BEEF-vdW gives ruthenium(III) iodide (P-31m, trigonal) a computed energy gap of 0.00 eV.